Simulation summary

formula; case; theory; remark; result
bixbyite Sc2O3; As_O defect; hybrid DFT (HSE06); "an unsure finite-size correction; the carriers may be the host's own; a charge may not be stable; the host's gap may be too narrow; not checked against measurements"; "transition level (+7/+5) above Ev 0.48 eV; transition level (+7/+5) below Ec 5.23 eV"
Si; Te_Si–Sb_Si center, spin-polarized, total moment 1 μB at charge state +2 and 0 μB at charge state +1; hybrid DFT (HSE06); "it has rearranged away from the named sites; the pair isn't bound at some charges"; "double donor level (+2/+1) above Ev 0.24 eV; double donor level (+2/+1) below Ec 0.90 eV"
isolated Ni adatom on 2% biaxially compressed free-standing monolayer 2H-WS2; -; rev-vdW-DF2; such values missed their lab check; "donor level (+1/0) above Ev -0.28 eV; donor level (+1/0) below Ec 2.15 eV; vacuum-aligned ε(+1/0) -6.12 eV; acceptor level (0/−1) above Ev 2.16 eV; acceptor level (0/−1) below Ec -0.28 eV; vacuum-aligned ε(0/-1) -3.69 eV"
trigonal YOF; Br_O defect; DD-RSH-CAM; "the carriers may be the host's own; a charge may not be stable; the host's gap may be too wide; this method missed its lab check"; "acceptor level (0/−1) above Ev 7.23 eV; acceptor level (0/−1) below Ec 1.29 eV"